Calculated properties

When Ge1 Se4 Sn3 in Pm (-2.25% uniaxial strain along [010], other dimensions held) is calculated with r²SCAN+rVV10, the lowest optical phonon at the zone centre (negative if imaginary) is 34.21 cm⁻¹. We ran PET-OMat-S (machine-learned potential) on Cr3N in P6322 and found that its lowest optical phonon at the zone centre (negative if imaginary) is 123.8 cm⁻¹.